Simulation summary

r2SCAN meta-GGA predicts that the Ga4 S4 Si1(100) surface (space group I-4) has a surface formation energy of 0.68 J/m^2.
r²SCAN, for the best-conducting or the mean polarisation predicts that Ca3 O4 Y1 (space group R-3m) has a lowest plasmon excitation energy (polarization-averaged or polarized along the best-conducting direction) of 2.27 eV.
Boltzmann equation in PET-OMat, on a structure that the potential relaxed and DFT didn't gives As1 Cr1 Ge1 O6 (space group P312) (temperature: 300) an average phonon thermal conductivity at 300 K from Boltzmann transport with an ML potential of 20.50 W/(m K), a lattice thermal conductivity along the most conductive direction at 300 K from the Boltzmann transport equation with a machine-learned potential of 21.96 W/(m K), a Boltzmann-transport lattice thermal conductivity κ<sub>l</sub> along the poorest-conducting direction at 300 K from a machine-learned force field of 17.57 W/(m K), a ratio of κ<sub>L</sub> along the most conductive direction to that along the least conductive at 300 K (Boltzmann transport, ML interatomic potential) of 1.25, a MLIP-BTE average κ<sub>lat</sub> at 300 K with no isotope scattering of 20.91 W/(m K) and an average phonon linewidth-to-frequency ratio at 300 K from the Boltzmann transport equation with a machine-learned interatomic potential of 0.95 %.
AMSET without the carriers' screening of phonons (r²SCAN's bands fitted to HSE06's, with spin-orbit coupling) gives KNaAl2Sb8 (space group Pmn21) (temperature: 600, bands: hse06, carriers: electrons, doping: 19) a relative contribution of polar optical phonons to electron scattering in the pure crystal at 600 K of 79 %, a 1/τ<sub>POP</sub> (electrons, pure crystal, 600 K) of 55.1 per ps, an AMSET n-type conductivity at 600 K for n = 10¹⁹ cm⁻³ of 110 S/cm and an AMSET thermopower at n = 10¹⁹ cm⁻³ and T = 600 K of -338 μV/K.
r²SCAN+rVV10 predicts that C2 N4 Sr1 Zn1 (space group Pnma) has an atomic volume of 14.3 Å^3/atom.
r²SCAN+rVV10 gives the K4 S3 Te3(001) surface (space group P1) a surface formation energy of 0.30 J/m^2.
HSE06 hybrid DFT gives K3 Mg2 Na1 O8 Si2 (space group C2) a calculated band gap of 5.51 eV.
Boltzmann equation in r²SCAN+U predicts that Cu2 O5 Y2 (space group Pnma) (remark: without scattering by spins) has a κ<sub>lat</sub> anisotropy ratio (max/min) at 300 K from BTE calculations using r2SCAN with a Hubbard U correction of 1.03, a lowest directional κ<sub>L</sub> at 300 K (r2SCAN+U, phonon BTE) of 6.42 W/(m K) and a r2SCAN+U BTE lattice thermal conductivity κ<sub>lat</sub> at 300 K, averaged over x, y and z of 6.52 W/(m K).
r²SCAN+rVV10 gives the Bi2 Pb3 Te6(001) surface (space group Cmcm) an ionization potential of 5.06 eV.
r²SCANh predicts that Ba3 N1 Nb5 O14 (space group Cm) has a formation energy per atom of -2.98 eV per atom.
r2SCAN meta-GGA gives Li8AlN (space group P3m1) an atomic volume of 18.5 Å^3/atom.
r²SCAN+U gives O5 Pb2 Tl2 V1 (space group P2<sub>1</sub>/m) a theoretical density of 5.91 g/cc and a formation energy ΔE<sub>cp</sub> relative to the most competing phases of 79 meV/atom.